compound	system	theory	remark	result
BSG (Si30B8O72, B:Si = 4:15)	one CO2 molecule, lowest-energy interstitial site of one cell, centre 2.67 Å from the nearest pristine host atom, shortest contact with the host O···B 2.75 Å, static configuration	r2SCAN+rVV10	the glass is a bond-switching model; a lower site may be missing	7th highest harmonic eigenfrequency of the guest with the glass immobilised 110 cm-1; 8th highest harmonic eigenfrequency of the guest with the glass immobilised 80 cm-1; 9th highest harmonic eigenfrequency of the guest with the glass immobilised 50 cm-1
amorphous InGaZnO4	one Kr atom, at one cell's lowest site, centred 2.12 Å from the nearest atom of the undisturbed glass, closest contact Kr to Zn 2.74 Å, at rest	r2SCAN+rVV10	a learned potential made the glass; bonds of the glass change	ω_harm of the guest (highest mode, fixed host) 170 cm-1; ω_harm of the guest (2nd highest mode, fixed host) 120 cm-1; 3rd highest harmonic frequency of the guest (host atoms fixed) 70 cm-1